First-principles data

DFT (PBEsol) predicts that HgYAuGa in F-43m has a heat of formation of -0.52 eV/atom.
DFT (PBEsol) gives ordered Cs₀.₅Li₀.₅I in P4/nmm, no. 129 a heat of formation of -1.55 eV/atom.
PET-OMAD-S (machine-learned potential) gives ordered Hf₁.₅Zr₀.₅TaN₃ in C2, no. 5 a heat of formation of -1.67 eV/atom.
When BiClO (P4/nmm) is measured, the formation enthalpy is -366.9 kJ/mol (tetragonal, 298 K). r²SCAN+D3(BJ) predicts that bismoclite (BiClO) has a heat of formation of -1.49 eV/atom.
vdW-DF gives intermetallic NbIr₂Ga in I4/mmm, no. 139 (remark: doubtful: it includes the strain energy of another functional's geometry) a heat of formation of -0.48 eV/atom.
PET-OMat-S+D3(BJ) (machine-learned potential) predicts that ordered Zn₀.₂₅Cd₀.₇₅S₀.₂₅Se₀.₅Te₀.₂₅ in Amm2, no. 38 has a heat of formation of -0.49 eV/atom.
HSE06 hybrid DFT gives Al₃Bi₃Cd₃S₂Se in Cm, no. 8 a heat of formation of -0.44 eV/atom.
r2SCAN meta-GGA gives intermetallic PdRhIn₂ in P4/mmm, no. 123 a heat of formation of -0.53 eV/atom.